Calculated properties

Calculations on Rb2TlLu(PO4)2 (space group P-3m1) with DFT-r2SCAN yield a mean atomic volume of 15.9 Å³/atom.